When the reaction HfCl4 → HfCl3* + Cl* at a full inhibitor layer of 1,2,4-triazole (bound by triazole + OH* → C2H2N3* + H2O; 4.2 per nm²), less one molecule per cell, on non-crystalline HfO$_{2}$ with 6.7 surface OH groups per square nanometer (1.19 nm² surface unit cell) is calculated with r²SCAN+rVV10 (remark: not checked against measurements; an unconfirmed saddle; one patch of a glass that a learned potential made), the transition-state energy (relative to the separated reactants) is -0.36 eV, the activation barrier (from the adsorbed state) is 1.04 eV and the shift of the transition-state energy by the inhibitor (inhibited less uninhibited surface, each at its best site) is 1.91 eV. When the reaction O-H* + GaMe3 → O-GaMe2* + CH4 (GaMe3 = trimethylgallium) at a full inhibitor layer of (dimethylamino)trimethylsilane (bound by SiMe3(NMe2) + H* → SiC3H9* + C2H7N; 2.8 per nm²), less one molecule per cell, on non-crystalline SiO$_{2}$ with 4.1 surface OH groups per square nanometer (supercell area 1.45 nm², p$_{gas}$ = 10 Pa) is calculated with transition-state theory on r²SCAN+rVV10 (remark: not checked against measurements; one patch of a glass that a learned potential made; the slab has a lower form; with estimated vibrations), the log10 of the rate constant of desorption of the gaseous product in s⁻¹ (250 °C) is 12.6 and the log10 of the reaction probability per collision (250 °C) is -8.1. When the reaction [CH3O]* + Mo(CO)6 → [CH3O]Mo(CO)5* + CO at a full inhibitor layer of trimethoxy(phenyl)silane (bound by SiPh(OMe)3 → SiC8H11O2* + CH3O*; 1.1 per nm²) on TiN(100) (clean surface) (1.78 nm² surface unit cell) is calculated with r²SCAN+rVV10 (remark: an unconfirmed saddle), the reacting Mo-O distance at the transition state is 2.70 Å and the reacting Mo-C distance at the transition state is 2.99 Å. We ran transition-state theory on r²SCAN+rVV10 on the reaction HfCp2Me2 → C12H15Hf* + H* (by C-H scission; HfCp2Me2 = bis(cyclopentadienyl)dimethylhafnium) at a full inhibitor layer of aniline (bound by aniline → C6H6N* + ½ H2; 1.9 per nm²), less one molecule per cell, on clean Ru(0001) surface (supercell area 1.57 nm², p$_{gas}$ = 10 Pa) (remark: not checked against measurements; with estimated vibrations) and found that its Arrhenius activation energy of the reaction from the adsorbed state (250 °C) is 0.57 eV, its log10 of the prefactor of the reaction from the adsorbed state in s⁻¹ (250 °C) is 13.1, its log10 of the rate constant of the reaction from the adsorbed state in s⁻¹ (250 °C) is 7.6, its log10 of the reverse rate constant in s⁻¹ (250 °C) is 1.7 and its log10 of the reaction probability per collision (250 °C) is 0.0.